Computed values

monoclinic BiSb₃Te₆ [Pm]; HSE06+D3(BJ) (remark: doubtful: it includes the strain energy of another functional's geometry); energy of mixing from Sb2Te3 and Bi2Te3 in the R-3m structure: 1.454 meV/atom
monoclinic BiSbTe₃ [P2/m]; HSE06+D3(BJ) (remark: doubtful: it includes the strain energy of another functional's geometry); energy of mixing from Sb2Te3 and Bi2Te3 in the R-3m structure: 2.422 meV/atom